Calculated properties

Formula	Space group	Method	Result
orthorhombic Ta7Nb5	Cmmm, #65	r2SCAN meta-GGA	ε″ (interband, 3 eV) 18; ε″ (interband, 5 eV) 19
Ni2SbAs3	Pm	r2SCAN meta-GGA	ε″ (interband, 3 eV) 21; ε″ (interband, 5 eV) 7.5
tetragonal TiFe2Ir	P4/mmm, #123	r2SCAN meta-GGA	ε″ (interband, 0.5 eV) 57; ε″ (interband, 0.75 eV) 47; ε″ (interband, 1 eV) 37; ε″ (interband, 1.25 eV) 37; ε″ (interband, 1.5 eV) 35; ε″ (interband, 2 eV) 32
hexagonal Sc2Ni12P7	P-6, #174	r2SCAN meta-GGA	ε″ (interband, 3 eV) 12; ε″ (interband, 5 eV) 7.6